DFT results

With r2SCAN+rVV10, we obtain for MnGaSn2S5 (space group Cmc21) a shear modulus of elasticity of 17.5 GPa, a Young's modulus (Y) of 43.2 GPa, a ν of 0.24, a density ρ of 4.43 g cm⁻³, a K of 19.7 GPa and an elastic anisotropy index Aᵁ of 2.0.
With r2SCAN meta-GGA, we obtain for YAuAl4Si2 (space group R-3m) an average QTAIM atomic volume of Y of 16.4 Å3, an average QTAIM atomic volume of Au of 38.6 Å3, an average QTAIM atomic volume of Al of 7.8 Å3 and an average QTAIM atomic volume of Si of 34.4 Å3.
Calculations on Ba₂GdFeO₆ (space group #225) with HSE06 hybrid DFT yield a computed smallest direct band-gap energy Eg,dir of 1.87 eV.
With r2SCAN meta-GGA, we obtain for Rb₂CaIrO₆ (space group #225) a N(EF) with SOC of 0.52 per eV per atom and a cohesive energy including spin-orbit coupling of 4.26 eV atom⁻¹.